Simulation summary

## Li2PdTeO6 (space group R3), antimony incorporated on the tellurium sublattice (Sb_Te), 1 in 4
LDA results
remark: doubtful: the moment doesn't fit the electron count, so bands are partly filled on this k-mesh
net spin magnetic moment per cell: 0.832 μ_B
highest spin moment of any atom: 0.070 μ_B

## Sc2C3N6 (space group C2/m)
MACE-MPA-0 (machine-learned potential) results
Hill-averaged shear modulus G_H: 51.67 GPa
E_Hill: 138.2 GPa
ω_max(Γ) of the simulation cell: 2076 cm-1
Poisson's ratio (Voigt–Reuss–Hill average): 0.338
polycrystalline longitudinal sound velocity: 8.739 km s⁻¹
speed of sound (shear waves, polycrystal): 4.328 km s⁻¹

## Ca2Pt3Sn (space group R-3m), Fe substituting for Pt, 1 in 12
MACE-MPA-0 (machine-learned potential) results
substitution energy E_sub: 1.5 eV

## RuNi4Al5 (space group P4/mmm)
MACE-MPA-0 (machine-learned potential) results
ΔE_f: -0.7 eV atom⁻¹

## PtOF2 (space group Pca2_1), 2D sheet, 1 layer
LDA results
electron affinity: 8.6 eV

## LaAuCuGa2 (space group P4/nmm), (110) surface, 6.5 Å film
optB88-vdW results
mean density of states in a window of roughly ±0.2 eV centred on E_F: 0.871 states/eV per atom

## Mg5YPt (space group Cmcm), cadmium incorporated on the magnesium sublattice (Cd_Mg) (10-fold site), 1 in 30
AM05 results
remark: doubtful: it includes the strain energy of another functional's geometry
substitution energy E_sub: -0.3 eV

## TiPo (space group P63/mmc), (11-20) surface, 9.3 Å film
r2SCAN+D3(BJ)+SOC results
remark: doubtful: it includes the strain energy of another functional's geometry
γ_surf: 0.8 J/m²

## Ti2GaC MAX phase (space group P6_3/mmc), iridium incorporated on the gallium sublattice (Ir_Ga), 1 in 8
optPBE-vdW results
mean density of states in a window of roughly ±0.4 eV centred on E_F: 0.514 states/eV per atom

## MoCo5 (space group R-3c), neutral antisite cobalt on the molybdenum sublattice (Co_Mo), 36-atom cell, Mo-rich
N12 results
remark: doubtful: it includes the strain energy of another functional's geometry
E_form: 0.2 eV

## CsCl-type CsAu (space group Pm-3m), zinc incorporated on the gold sublattice (Zn_Au), 1 in 16
r²SCAN results
remark: doubtful
substitution energy E_sub: 1.5 eV

## Ga (space group Cmcm), (110) surface, 7.9 Å film
PBEsol results
remark: doubtful
work function φ: 3.9 eV
lab value: Ga (Cmce): work function 4.32 eV (polycrystal, photoelectric effect)

## Hf2ZnC (space group Cmcm)
vdW-DF3-opt1 results
remark: doubtful: it includes the strain energy of another functional's geometry
ΔE_f: -0.7 eV atom⁻¹

## Ta2TiPt2Se10 (space group P1), neutral platinum-site vacancy (V_Pt) (site 1 of 2), 30-atom cell
r2SCAN+D3(BJ) results
average outward displacement of the defect's nearest neighbors: -0.043 Å
maximum host-atom displacement: 0.584 Å

## Hf4C3N, (110) thin film, about 11 Å thick ({100} on the underlying cubic axes), with Ge for the outermost C
HSE06 results
work function φ: 4.4 eV

## La2MnAuN (space group P4/mmm), neutral nitrogen-site vacancy (V_N), 30-atom cell, from the pure elements
r²SCAN results
E_form: 3.4 eV

## β-Al2TiO5, tantalum incorporated on the titanium sublattice (Ta_Ti), 1 in 6
PET-OMat-S+D3(BJ) (machine-learned potential) results
substitution energy E_sub: 1.1 eV

## Au5Cu4, (001) thin film, about 7 Å thick, with Ag for the outermost Au
LDA results
mean density of states in a window of roughly ±0.2 eV centred on E_F: 0.251 states/eV per atom

## AgIn2 (space group Fm-3m), neutral indium-site vacancy (V_In), 24-atom cell, In-rich
LDA results
remark: doubtful: it includes the strain energy of another functional's geometry
E_form: 1.4 eV

## MnPd3Zn4 (space group P4/mmm)
r²SCAN results
mean density of states in a window of roughly ±0.4 eV centred on E_F: 0.390 states/eV per atom
spin polarization ratio near the Fermi energy: -19.01 %
highest spin moment of any atom: 3.845 μ_B

## MnO2, (001) thin film, about 10 Å thick, with S for the outermost O
PBEsol+DMFT results
maximum long-time d-shell magnetic moment in the paramagnetic phase: 3.064 μ_B
max. instantaneous d moment: 3.339 μ_B

## ordered W0.5Mo0.5Pt (space group P4/mmm), neutral molybdenum-site vacancy (V_Mo), 32-atom cell, from the pure elements
r2SCAN+SOC results
remark: doubtful: it includes the strain energy of another functional's geometry
E_form: 1.6 eV

## RuNiCu2Al4 (space group Amm2), zinc incorporated on the aluminum sublattice (Zn_Al) (site 1 of 2), 1 in 16
HSE06 results
mean density of states in a window of roughly ±0.4 eV centred on E_F: 0.216 states/eV per atom

## A15 V3Au (space group Pm-3n), germanium incorporated on the gold sublattice (Ge_Au), 1 in 8
MS-PBEl results
mean density of states in a window of roughly ±0.4 eV centred on E_F: 1.205 states/eV per atom

## ordered Ag8Si0.5Ge0.5 (space group C2/m)
r²SCAN results
mean bond length at the Ge site for 12-fold coordination: 2.895 Å
mean bond length at the Si site for 12-fold coordination: 2.869 Å

## YCo2BGe, (100) film, about 7 Å thick (on the ordered crystal's own axes), with Pt for the outermost Co
HSE06 results
work function φ: 4.1 eV

## NbInS2 (space group P-6m2), (11-20) surface, 6.6 Å film
HSE06 results
remark: doubtful: it includes the strain energy of another functional's geometry
γ_surf: 1.1 J/m²

## ordered Sn0.1Ge0.9 (space group I-4m2)
LDA results
mean density of states in a window of roughly ±0.4 eV centred on E_F: 0.042 states/eV per atom

## SrLa4Pt4 (space group I4/m), (100) surface, 14.3 Å film
PBEsol results
mean density of states in a window of roughly ±0.2 eV centred on E_F: 0.619 states/eV per atom

## famatinite-type Cu3AsSe4, silver incorporated on the arsenic sublattice (Ag_As), 1 in 4
SG4 results
mean density of states in a window of roughly ±0.4 eV centred on E_F: 0.479 states/eV per atom

## ZrPd2In, (110) film, about 7 Å thick, with Pb for the outermost In
TASK results
remark: doubtful
mean density of states in a window of roughly ±0.2 eV centred on E_F: 0.461 states/eV per atom

## Gd2CoAl4Ge2 (space group I4/mmm), (101) surface, 8.0 Å film
MACE-MPA-0 (machine-learned potential) results
γ_surf: 1.3 J/m²